DFT results

Calculations on perovskite GdTiO3 (bands: r2scan, kelvin: 600) with r²SCAN+DMFT on the frontier bands at 600 K, paramagnetic yield a paramagnet's gap by DMFT on the frontier bands of 1.7 eV and a paramagnet's lasting local moment along one axis by DMFT on the frontier bands of 1 μB.